First-principles data

compound  system  method  remark  result
free-standing (100) slab of polar orthorhombic (Pca21) Hf0.5Zr0.5O2 with 6 cation layers  c as the polar axis, Hf layers alternating with Zr layers, each surface carrying 4 adsorbed H2O per 26 Å²  r²SCAN+rVV10  not checked against measurements  relative polar displacement (film center/bulk, along P_bulk) 100 %; absolute in-plane polar displacement of the cations with respect to the anions at mid-film 0.290 Å; out-of-plane cation displacement relative to the anions at the slab centre (towards the positive face) 0.006 Å
free-standing (001) slab of polar orthorhombic (Pca21) ZrO2 with 12 cation layers  c-axis polarization, 27 Å² cell, 2 H2O added to each surface, 1 H⁺ relocated from the positively poled to the negatively poled surface  r²SCAN+rVV10  not checked against measurements  relative polar displacement (film center/bulk, along P_bulk) 108 %; absolute in-plane polar displacement of the cations with respect to the anions at mid-film 0.002 Å; out-of-plane cation displacement relative to the anions at the slab centre (towards the positive face) 0.313 Å
free-standing (001) slab of polar orthorhombic (Pca21) HfO2 with 4 cation layers  polar c axis, coverage of 2 H2O per 26 Å² on each face  r²SCAN+rVV10  not checked against measurements; it may have no barrier to the lower form; only metastable  relative polar displacement (film center/bulk, along P_bulk) 20 %; absolute in-plane polar displacement of the cations with respect to the anions at mid-film 0.075 Å; out-of-plane cation displacement relative to the anions at the slab centre (towards the positive face) 0.059 Å
a free-standing (10-10) film of 6 cation layers cut from wurtzite (P63mc) AlN  2×1 cell, with 1 H2O taken up on each face per 31 Å² cell  r²SCAN+rVV10  not checked against measurements  relative polar displacement (film center/bulk, along P_bulk) 100 %; absolute in-plane polar displacement of the cations with respect to the anions at mid-film 0.588 Å; magnitude of the out-of-plane cation off-centering relative to the anions at the slab center 0.000 Å